the gas-phase dissociative ionization e⁻ + ZnMe(OEt) → ZnMe + OEt⁺ (rearranged) + 2 e⁻ was studied in B2GP-PLYP-D3(BJ)//ωB97X-D3(BJ) (remark: not checked against measurements), where its 0 K thermochemical limit for the reaction equals 10.02 eV.
An O atom (bonded to Mo, and to Co of the surface) of intact adsorbed MoO2Cl2 on bare Co(0001) surface (θ = 1.19 nm⁻²) was studied in RPBE ΔSCF on r²SCAN+rVV10 geometries (remark: not checked against measurements; partly dissociated, with a bond stretched by over 18%; at best metastable, as a reacted form is lower), where its ΔBE(O 1s) vs. O bonded to Mo in MoO2Cl2(g) (adsorbate-free surface work function Φ added) equals -3.40 eV.